When interstitial C at the coincidence interface of CoAl(110) with Si-terminated 3C-SiC(111) (area per solute 0.90 nm², supercell with 8:11 surface cells, rotation angle 12.4°, in-plane strains in SiC of 3.1% and -3.3%) is calculated with r²SCAN (remark: not checked against measurements; an idealized interface, with no sites tried inside the SiC; the host has moments that may be an artifact; may not be fully relaxed; the interface was relaxed in a higher electronic state; includes a transfer of charge that parted faces wouldn't have), the bulk-to-free-surface segregation energy of an interstitial solute, bulk CoAl to SiC fracture surface (negative ⇒ segregation favoured) is -2.86 eV.